Within rev-vdW-DF2//r2SCAN+rVV10, acetylacetone (enol) adsorbed on bare diamond(100), with symmetric dimers (2×1) (coverage 0.99 per nm², reacted: split into C5H7O2 (on C) and H (on C), 1 O-H bond opened and 1 C-O bond formed) (remark: the same calculation in r2SCAN+rVV10 missed its lab check; other products may be lower) is found to have an energy of reactive adsorption from the gas phase, negative for exothermic adsorption of -5.72 eV.
Within binary-encounter-Bethe (BEB) theory on G0W0 levels//ωB97X-D3(BJ), gaseous Ru(OAc)3 (name: tris(acetato)ruthenium) (remark: not checked against measurements) is found to have a Maxwellian EII rate coefficient at kT_e = 2 eV of 5.9e-16 m³/s, a Maxwellian EII rate coefficient at kT_e = 3 eV of 4.9e-15 m³/s, a Maxwellian EII rate coefficient at kT_e = 5 eV of 3.3e-14 m³/s and a Maxwellian EII rate coefficient at kT_e = 10 eV of 1.8e-13 m³/s.